the T2-V5SiB2 (110) surface (outermost layer a half layer of V, subsurface B) was studied in r²SCAN, where its work function equals 4.14 eV. Within r²SCAN, the LiGe (110) surface (I41/a, tetragonal) (outermost layer Li, subsurface Ge) is found to have a work function of 3.75 eV. Within r²SCAN, the (01-12) surface of Y2Rh3Pt (R-3m) (ending in Y over RhPt) is found to have a work function of 3.03 eV. the Zr3PdPt2In2Ga (102) surface (Amm2, orthorhombic) (outermost layer 2 Pt, subsurface 2 Zr) was studied in r²SCAN, where its work function equals 4.17 eV. Within r²SCAN, the (100) surface of Sc2FeRh5B2 (P4/mbm) (ending in B over Rh) is found to have a work function of 4.93 eV. Within r²SCAN, the (110) surface of cubic perovskite CsYbF3 (Pm-3m) (ending in half a plane of CsYbF over 2 F) is found to have a work function of 2.45 eV. Within r²SCAN, the L12 TiCo3 (100) surface (Pm-3m, cubic) (outermost layer TiCo, subsurface 2 Co) is found to have a work function of 4.23 eV. Within r²SCAN, the La2YRhAl3Si2 (031) surface (Amm2, orthorhombic) (outermost layer Al, subsurface Al and Si) is found to have a work function of 4.14 eV. The (001) surface of CaPt2Al2 (I4/mmm) (ending in Pt over 2 Al) was studied in r²SCAN, where its work function equals 4.34 eV. the MnFe14Ga (010) surface (Cmmm, orthorhombic) (outermost layer 8 Fe, subsurface MnFe6Ga) was studied in r²SCAN, where its work function equals 4.81 eV. the SrNi2Sn2 (101) surface (P4/nmm, tetragonal) (outermost layer a half layer of Sr, subsurface NiSn) was studied in r²SCAN, where its work function equals 2.76 eV. Within r²SCAN, the FeNi3 (100) surface (C2/m, monoclinic) (outermost layer 2 Ni, subsurface FeNi) is found to have a work function of 4.79 eV. Within r²SCAN, the (011) surface of YZr3Ir2 (Pmc21) (ending in YZrIr over Zr) is found to have a work function of 3.53 eV. the Ti3Ni4Zn (10-11) surface (R-3m, rhombohedral) (outermost layer Ni, subsurface Ti, Ni, Ti, Ni and Ti) was studied in r²SCAN, where its work function equals 4.13 eV. The (110) surface of TiV3O9 (C2/c) (ending in O over V) was studied in r²SCAN, where its work function equals 5.18 eV. the Ca2Zn2Bi3 (10-1) surface (C2/m, monoclinic) (outermost layer Zn, subsurface CaBi2) was studied in r2SCAN+rVV10, where its work function equals 3.59 eV. The (0001) surface of Fe2Co3Ge (P-3m1) (ending in Ge over Co) was studied in r²SCAN, where its work function equals 4.95 eV. Within r²SCAN, the Y2PtSi3 (0001) surface (P6/mmm, hexagonal) (outermost layer PtSi3, subsurface 2 Y) is found to have a work function of 4.98 eV. Within r2SCAN+rVV10, the La3ZrSb5 (10-10) surface (P63/mcm, hexagonal) (outermost layer La, subsurface Sb) is found to have a work function of 3.42 eV. The (01-12) surface of Y2Co17 (R-3m) (ending in half a plane of Co over YCo) was studied in r²SCAN, where its work function equals 3.90 eV. the Y6As3PSe2 (001) surface (C2/m, monoclinic) (outermost layer Y, subsurface Se) was studied in r²SCAN, where its work function equals 3.37 eV. Within r²SCAN, the (100) surface of Zr2PdSb3 (P-4m2) (ending in ZrPdSb over ZrSb2) is found to have a work function of 4.27 eV. the Ca2NiSn6 (100) surface (Amm2, orthorhombic) (outermost layer NiSn4, subsurface Ca2Sn2) was studied in r²SCAN, where its work function equals 4.48 eV. the SrIrPtSn2 (001) surface (P4/nmm, tetragonal) (outermost layer a half layer of Sr, subsurface Ir) was studied in r²SCAN, where its work function equals 2.82 eV.